Computed values

With HSE06, we obtain for I₃InK in R3̄, no. 148 a theoretical minimum direct energy gap of 1.605 eV. Calculations on Mg₁₄O₂₄Si₅ in Pbam, no. 55 (-1% (001) biaxial strain) with r2SCAN-L yield a theoretical minimum direct energy gap of 5.552 eV. Calculations on Mg₂O₅Sc₂ in P6₃/mmc, no. 194 (-4.5% uniaxial strain parallel to [11̄00]) with HSE06 yield a theoretical minimum direct energy gap of 5.103 eV, a strain energy per atom of 11.73 meV atom⁻¹ and a longitudinal stress in uniaxial tension (+) or compression (−) of -6.305 GPa. Calculations on C₂H₄P₄ in Cc, no. 9 (under 3 GPa) with HSE06+D3 yield a theoretical minimum direct energy gap of 2.063 eV. Calculations on LiZrIrSi in F-43m with PBEsol yield a theoretical minimum direct energy gap of 2.046 eV. With mBEEF, we obtain for CoAsO4 in C2/m a theoretical minimum direct energy gap of 2.405 eV. With PBE0, we obtain for RbLiCuP in P21/m a theoretical minimum direct energy gap of 2.413 eV. With HSE06, we obtain for ordered Cs₂.₅K₀.₅Sb in P6̄m2, no. 187 a theoretical minimum direct energy gap of 0.837 eV. With r2SCAN, we obtain for CTe₂ in Pbcn, no. 60 (-0.8% (001) biaxial strain) a theoretical minimum direct energy gap of 1.132 eV. With SCAN0, we obtain for Cu4ZnHgGe2S2Se6 in Cm a theoretical minimum direct energy gap of 1.621 eV. Calculations on Si2H2Cl4 in P21/c (at 6 GPa) with r2SCAN+rVV10 yield a theoretical minimum direct energy gap of 4.699 eV. With GW (G₀W₀@HSE06), we obtain for CLiNO in Pm, no. 6 a theoretical minimum direct energy gap of 7.883 eV and a median optical transition energy of 10.63 eV.